Simulation summary

Crystal & Theory & Remark & Result \\
\hline
amorphous Zr83Ba17 oxide & DFT-r2SCAN & a learned potential made the glass & static dielectric constant 20.937 \\
Ta$_{0.69}$Al$_{0.26}$Ga$_{0.05}$O$_{2.19}$ glass & r²SCAN+rVV10 & a learned potential made the glass & electronic dielectric constant 3.91; static dielectric constant 15.8 \\
Y$_{0.86}$La$_{0.08}$Al$_{0.06}$O$_{1.5}$ glass & r²SCAN+rVV10 & a learned potential made the glass; this method failed its lab check; its conductivities tend to be low & Allen-Feldman thermal conductivity (600 K) 1.00 W/(m K) \\
Zr$_{0.48}$Ta$_{0.25}$Si$_{0.16}$Y$_{0.11}$O$_{2.07}$ glass & r²SCAN+rVV10 & a learned potential made the glass; this method failed its lab check; its conductivities tend to be low & Allen-Feldman thermal conductivity at 300 K 0.823 W/(m K); thermal diffusivity at 300 K 0.354 mm²/s \\